Calculated properties

## the gas-phase reaction RhCl(PF3)2 + H2 → RhH(PF3)2 + HCl
transition-state theory on ωB97M(2)//ωB97M-V results
remark: not checked against measurements; the saddle lies below the separated products; oxidative addition wasn't searched
log10 of the pseudo-first-order rate constant in s⁻¹ at 100 Pa of co-reactant and 200 °C: -1.4
log10 of the pseudo-first-order rate constant in s⁻¹ at 100 Pa of co-reactant and 300 °C: 0.4
log10 of the pseudo-first-order rate constant in s⁻¹ at 100 Pa of co-reactant and 400 °C: 1.6

## gas-phase reaction Ag(iPr-amd) + H2O → Ag(OH) + HiPr-amd, iPr-amd: N,N'-diisopropylacetamidinato
transition-state theory on CCSD(T)//PBE0-D3(BJ) results
remark: not checked against measurements; the saddle lies below the separated products; the reactants first form a complex; the barrier from the reactants' complex may be much higher
log10 of the pseudo-first-order rate constant in s⁻¹ at 100 Pa of co-reactant and 200 °C: 1.0
log10 of the pseudo-first-order rate constant in s⁻¹ at 100 Pa of co-reactant and 300 °C: 2.3

## gas-phase reaction Rh(iPr-amd)(CO)2 + H2 → RhH(CO)2 + HiPr-amd, iPr-amd: N,N'-diisopropylacetamidinato
transition-state theory on r2SCAN-D4//PBE0-D3(BJ) results
remark: not checked against measurements; the saddle lies below the separated products; oxidative addition wasn't searched
log10 of the pseudo-first-order rate constant in s⁻¹ at 100 Pa of co-reactant and 200 °C: -4.8
log10 of the pseudo-first-order rate constant in s⁻¹ at 100 Pa of co-reactant and 400 °C: -2.2

## gas-phase reaction Rh(Me-amd)(C2H4)2 + NH3 → Rh(NH2)(C2H4)2 + HMe-amd, Me-amd: N,N'-dimethylacetamidinato
transition-state theory on CCSD(T)//PBE0-D3(BJ) results
remark: not checked against measurements; the saddle lies below the separated products; the barrier from the reactants' complex may be much higher
log10 of the pseudo-first-order rate constant in s⁻¹ at 100 Pa of co-reactant and 400 °C: -1.9